Simulation summary

Ba2Ag3In2 (space group Cmcm), neutral Ba vacancy, Ba-rich by r²SCAN → formation energy 2.14 eV
Mg2Pd5Sn (space group Pbam) by r²SCAN → shear modulus 54 GPa, Young's modulus 143 GPa